Computed values

Within v2-sregTM, rhombohedral PdPtIr3 (R3m) (under an applied pressure of 2.5 GPa) is found to have a density of states within about 0.2 eV of the Fermi level of 1.234 states/eV per atom.
Within v2-sregTM, tetragonal neptunium (P4/nmm) (+2% isotropic strain within the (001) plane) is found to have a density of states within about 0.2 eV of the Fermi level of 2.344 states/eV per atom and a mean Fermi velocity of 1.935 10⁵ m/s.
Within WC, tetragonal SnAuRhSc (I-4m2) is found to have a density of states within about 0.2 eV of the Fermi level of 0.601 states/eV per atom and a mean Fermi velocity of 3.671 10⁵ m/s.
Pb2FeMoO6 (Fm-3m) (on the lattice of Ba2FeMoO6) was studied in mBEEF, where its density of states within about 0.2 eV of the Fermi level equals 0.216 states/eV per atom, its spin polarisation near the Fermi level equals -100 % and its largest spin moment on one atom equals 3.941 μB.
Within PBEsol, cubic Co7W (Fm-3m) is found to have a density of states within about 0.2 eV of the Fermi level of 1.059 states/eV per atom, a spin polarisation near the Fermi level of -47.18 %, a shear modulus (Hill average) of 117.7 GPa, a Young's modulus (Hill average) of 306.3 GPa, an elastic constant C11 of 335.9 GPa and an elastic constant C12 of 216.2 GPa.
orthorhombic NiPtFe4 (Cmmm) was studied in r²SCAN, where its density of states within about 0.2 eV of the Fermi level equals 0.752 states/eV per atom, its spin polarisation near the Fermi level equals -62.50 % and its largest spin moment on one atom equals 2.914 μB.
Within HSEsol+SOC, monoclinic ReV2S6 (Cm) (-1.5% uniaxial deformation along [010]) is found to have a density of states within about 0.2 eV of the Fermi level of 0.304 states/eV per atom.
Within HSE06, tetragonal PtAlMn2 (P4/mmm) (remark: not the ground state) is found to have a density of states within about 0.2 eV of the Fermi level of 0.363 states/eV per atom, a spin polarisation near the Fermi level of -16.64 % and a largest spin moment on one atom of 4.140 μB.